First-principles data

Task: estimate the HSE06 + spin-orbit coupling result for holes in K2CuNbSe4 (space group Fddd).
Answer: thermoelectric power at 300 K and a carrier density of 1e+18 cm⁻³ 636 μV K⁻¹, thermoelectric power at 300 K and a carrier density of 1e+19 cm⁻³ 437 μV K⁻¹, thermoelectric power at 300 K and a carrier density of 1e+20 cm⁻³ 242 μV K⁻¹ and thermoelectric power at 300 K and a carrier density of 1e+21 cm⁻³ 86 μV K⁻¹